## Al3P2As (P3m1)
PBE+D3(BJ) results
remark: doubtful: it includes the strain energy of another functional's geometry
E_form: -0.54 eV atom⁻¹